DFT results

CuPt-ordered GaAlAs₂, -1% biaxial strain in the (0001) plane
functional: PET-MAD-S 1.6 (machine-learned potential)
strain energy: 2.131 meV/atom
average in-plane stress (σxx + σyy)/2 (tensile > 0): -1.545 GPa

TiMo (Cmmm), +1.2% shear strain between [100] and [010]
functional: EAM (force field)
remark: doubtful: it relaxed to a cell whose proportions differ from the given one's by over 8%
strain energy: 0.692 meV/atom
σ_shear: 1.119 GPa

CaCdF₄ (R-3m), +2.25% biaxial strain in the (10-10) plane, other dimensions held
functional: DFT (PBE)
strain energy: 6.666 meV/atom
average in-plane stress (σxx + σyy)/2 (tensile > 0): 3.843 GPa

Sc₂InAl₃Mg₃O₁₂ (Cm), +1.5% biaxial strain in the (001) plane, other dimensions held
functional: DFT (PBEsol)
strain energy: 5.434 meV/atom
average in-plane stress (σxx + σyy)/2 (tensile > 0): 5.547 GPa

CsGa₇ (R-3m), -1% uniaxial strain along [0001]
functional: PET-OMat-S (machine-learned potential)
strain energy: 0.526 meV/atom
uniaxial tensile stress (negative in compression): -0.717 GPa

Sc₃GaAlN₅ (I4mm), +1.5% biaxial strain in the (001) plane
functional: DFT (PBEsol)
strain energy: 5.536 meV/atom
average in-plane stress (σxx + σyy)/2 (tensile > 0): 5.666 GPa

In2GaAlO6 (Cm), -3% biaxial strain in the (001) plane, other dimensions held
functional: DFT (PBEsol)
strain energy: 19.58 meV/atom
average in-plane stress (σxx + σyy)/2 (tensile > 0): -8.874 GPa

In₄SiGe₃O₁₄ (R-3m), -1% uniaxial strain along [1-100]
functional: PET-OMat-S (machine-learned potential)
strain energy: 0.615 meV/atom
uniaxial tensile stress (negative in compression): -1.881 GPa

Cd₃Hg₂S₃Se₂ (R3m), -1.5% biaxial strain in the (0001) plane, other dimensions held
functional: PET-MAD-S 1.6+D3(BJ) (machine-learned potential)
strain energy: 4.719 meV/atom
average in-plane stress (σxx + σyy)/2 (tensile > 0): -1.968 GPa

ScCl₃ (R-3), +3% biaxial strain in the (0001) plane
functional: PET-OMat-S+D3(BJ) (machine-learned potential)
strain energy: 8.179 meV/atom
average in-plane stress (σxx + σyy)/2 (tensile > 0): 1.615 GPa

elpasolite Cs₂AgInCl₆, +2% uniaxial strain along [111], other dimensions held
functional: DFT (PBEsol)
strain energy: 1.370 meV/atom
uniaxial tensile stress (negative in compression): 0.892 GPa

Al4SbAs3 (P-43m), +2.25% biaxial strain in the (001) plane
functional: revTPSS
strain energy: 6.959 meV/atom
average in-plane stress (σxx + σyy)/2 (tensile > 0): 2.038 GPa

In2AlP2As (Cm), -1% uniaxial strain along [010]
functional: DFT (PBEsol)
strain energy: 0.732 meV/atom
uniaxial tensile stress (negative in compression): -0.947 GPa

IrO2 (P42/mnm), -2% biaxial strain in the (110) plane
functional: PET-MAD-S 1.6 (machine-learned potential)
strain energy: 20.11 meV/atom
average in-plane stress (σxx + σyy)/2 (tensile > 0): -15.63 GPa

HfZrGe2O8 (I-4), +1% biaxial strain in the (001) plane
functional: SevenNet-l3i5+D3(BJ) (machine-learned potential)
strain energy: 2.737 meV/atom
average in-plane stress (σxx + σyy)/2 (tensile > 0): 4.134 GPa

orthorhombic tridymite (SiO₂) (C222₁), +1% biaxial strain in the (100) plane
functional: non-SCC DFTB (tight binding)
strain energy: 0.855 meV/atom
average in-plane stress (σxx + σyy)/2 (tensile > 0): 0.979 GPa

GaAlN₂ (P3m1), -2.4% biaxial strain in the (0001) plane
functional: PET-OMAD-S (machine-learned potential)
strain energy: 17.47 meV/atom
average in-plane stress (σxx + σyy)/2 (tensile > 0): -11.04 GPa

In₂Ga₂P₃As (R3m), -1.5% biaxial strain in the (0001) plane
functional: RPBE
strain energy: 4.634 meV/atom
average in-plane stress (σxx + σyy)/2 (tensile > 0): -1.970 GPa

AlN, +0.5% uniaxial strain along [1-100]
functional: PET-OMAD-S (machine-learned potential)
strain energy: 0.248 meV/atom
uniaxial tensile stress (negative in compression): 1.541 GPa

HfPtSe₄ (C2/m), +2% biaxial strain in the (100) plane
functional: rev-vdW-DF2
strain energy: 5.730 meV/atom
average in-plane stress (σxx + σyy)/2 (tensile > 0): 1.969 GPa

zinc-blende BeS (F-43m), +0.75% uniaxial strain along [001]
functional: MACE-MPA-0 (machine-learned potential)
strain energy: 0.275 meV/atom
uniaxial tensile stress (negative in compression): 0.828 GPa

B1 TaC, +1.5% uniaxial strain along [111], other dimensions held
functional: DFT (PBE)
remark: doubtful: it includes the strain energy of another functional's geometry
strain energy: -3.024 meV/atom

cubic BaTiO3 (Pm-3m), +3% uniaxial strain along [111], other dimensions held
functional: DFT (PBEsol)
strain energy: 11.67 meV/atom
uniaxial tensile stress (negative in compression): 9.664 GPa

K₂AgFeF₆ (Fm-3m), +2% uniaxial strain along [111], other dimensions held
functional: CHGNet 0.3.0 (machine-learned potential)
remark: not the ground state
strain energy: 0.866 meV/atom
uniaxial tensile stress (negative in compression): 0.818 GPa

RbLiF₂ (C2/c), +2.4% uniaxial strain along [100], other dimensions held
functional: DFT (PBEsol)
strain energy: 1.671 meV/atom
uniaxial tensile stress (negative in compression): 1.416 GPa

GeSc2SeTe3 (Imm2), +1.5% uniaxial strain along [001]
functional: PET-OMAD-S (machine-learned potential)
strain energy: 1.589 meV/atom
uniaxial tensile stress (negative in compression): 1.125 GPa

CdHgSeTe (P3m1), -1% biaxial strain in the (0001) plane
functional: PBE+SOC
strain energy: 1.489 meV/atom
average in-plane stress (σxx + σyy)/2 (tensile > 0): -0.710 GPa

GdZnTl (P6₃/mmc), +1.6% biaxial strain in the (0001) plane, other dimensions held
functional: SevenNet-0 (machine-learned potential)
strain energy: 5.031 meV/atom
average in-plane stress (σxx + σyy)/2 (tensile > 0): 2.006 GPa

Pb₂AlNbO₆ (P4/mmm), +2% biaxial strain in the (001) plane, other dimensions held
functional: DFT (PBE)
strain energy: 11.38 meV/atom
average in-plane stress (σxx + σyy)/2 (tensile > 0): 7.311 GPa

RbGa₃ (I-4m2), -1.2% biaxial strain in the (100) plane
functional: DFT (PBE)
strain energy: 1.433 meV/atom
average in-plane stress (σxx + σyy)/2 (tensile > 0): -0.695 GPa

Ge7Si (P3m1), +1% biaxial strain in the (0001) plane, other dimensions held
functional: DFT (PBE)
strain energy: 2.348 meV/atom
average in-plane stress (σxx + σyy)/2 (tensile > 0): 1.520 GPa

InGaO3 (Cm), +3% biaxial strain in the (100) plane, other dimensions held
functional: DFT (PBE)
strain energy: 21.17 meV/atom
average in-plane stress (σxx + σyy)/2 (tensile > 0): 8.663 GPa